Computed values

Formula; Functional; Result
CH₂CH₂CH₂C on Ir(211); rev-vdW-DF2; "smallest bond length between C of the adsorbate and Ir of the surface 2.01 angstrom; smallest bond length between H of the adsorbate and Ir of the surface 1.98 angstrom; longest carbon-carbon bond length in the adsorbate 1.54 angstrom; d(C–H) in the adsorbate 1.17 angstrom"
adsorbate cyclo[CCCH₂CCHCHCHCH] on an IrAl(110) slab with Al and Ir both in the terminating layer; rev-vdW-DF2; "smallest bond length between C of the adsorbate and Ir of the surface 1.98 angstrom; smallest bond length between C of the adsorbate and Al of the surface 2.13 angstrom; longest carbon-carbon bond length in the adsorbate 1.55 angstrom"
CH₃C(ads) on IrSi(011) (b < a < c setting) with outermost Si layer; rev-vdW-DF2; "smallest bond length between C of the adsorbate and Ir of the surface 1.92 angstrom; r(C–C) within the adsorbate 1.47 angstrom; largest C-H bond length inside the adsorbate 1.11 angstrom"